crystal	theory	remark	reaction energy for dissociation at 0 K [eV]
AlCl2(PH3)⁻(g, loosely bound complex) → AlCl(PH3)(g) + Cl⁻(g)	ωB97M-V//ωB97X-D3(BJ)	not checked against measurements	1.75